DFT results

crystal & space group & case & theory & remark & result \\
\hline
monoclinic HfO2 & P21/c & N on O's site next to Y on Hf's site, charge -1, spin 1/2, on the O site with 4 Hf at a mean 2.20 Å, about C1 symmetry, nucleus: Hf with 6 O at 2.04 to 2.30 Å and 1 N at 2.15 Å, 2.15 Å from the atom with the most spin & r2SCAN on HSE06 geometries & this charge is never the stable one & Voronoi spin population of the atom -0.006 electrons \\
amorphous InGaZnO_x (In/Ga/Zn molar ratio 1/3/6) & - & Ga atom (with a share of the trapped electrons; neighbours O at 1.89, 1.92 and 1.93 Å; nearest metal Zn at 2.37 Å; 3.08 Å from the defect) at an O vacancy holding one H (charge -1; as H on metal; the missing O was bonded to 2 Ga and 2 Zn; nearest metals Zn at 1.8 Å, Zn at 2.2 Å, Ga at 2.7 Å, Ga at 3.1 Å and Ga at 3.4 Å) & r2SCAN meta-GGA & not checked against measurements; a learned potential made the glass; it may ionize in a larger cell; metals trap two of the electrons, and in HSE06 such forms are almost never as stable as charge +1; without the cell's charged background, about 0.2 eV higher per unit of positive charge; with the core hole its sign may differ & initial-state Ga 1s core-level shift (CLS) from the mean Ga binding energy in the defect-free film -0.21 eV; ΔEB(Ga 1s, initial state) with respect to the same site in the defect-free cell -0.72 eV \\
cubic nickel & No. 225 & unsupported 1.84-nm-thick nanosheet with (110) faces, made, at 300 K, for charge transport in the [001] direction in a slab of 15 atomic planes & DFT (PBEsol) & not checked against measurements & ballistic Landauer conductance per width 31.8 G₀/nm; ballistic electrical conductance divided by cross-section area 1.34 ×10¹⁵ S/m²; ballistic conductance per unit area normalised by its bulk value 0.691; conductivity normalised by its bulk value at the same constant τ 0.630; relative contribution of the majority spin channel to the total ballistic conductance 33 % \\
hexagonal La2O3 & P-3m1 & Hf on La's site next to Zr on La's site, charge +2, on the O site with 4 La at 2.37 to 2.45 Å, atom: Hf with 6 O at 2.11 to 2.16 Å, part of the defect & PBEsol ΔSCF on r2SCAN geometries & such values missed their lab check, which had only other elements; the frozen core may make Hf's shifts 10 to 20% too large & ΔEB(Hf 4f) relative to Hf_La (q = +1) 0.11 eV \\